Simulation summary

Q: What does r²SCAN+rVV10 shifted to the HSE06 gap give for C20H15NS [P21]?
A: The zero-frequency electronic refractive index is 1.92, the high-frequency dielectric constant is 3.70, the RI at 589 nm is 2.03, the zero-frequency electronic birefringence Δn(0) is 0.387, the birefringence at 589 nm is 0.497 and the Abbe value is 9.9.